Computed values

- baddeleyite (ZrO2), Ti-Ga pair (Ti_{Zr}–Ga_{Zr}), charge 0, spin 1/2, about C1 symmetry, nucleus: Ti with 7 O at 1.85 to 2.48 Å, part of the defect, 1.96 Å from the atom with the most spin: r²SCAN on HSE06 geometries (remark: a lower, rearranged state exists) net spin on the atom (in its Voronoi cell) -0.035 electrons
- HfZrO4 [Pc], La on Zr's site next to W on Hf's site, polar orthorhombic phase, Hf and Zr in alternate (001) planes, charge -3, spin 1, about C1 symmetry, nucleus: Hf with 7 O at 2.06 to 2.24 Å, 3.34 Å from the atom with the most spin: r²SCAN on HSE06 geometries net spin on the atom (in its Voronoi cell) 0.022 electrons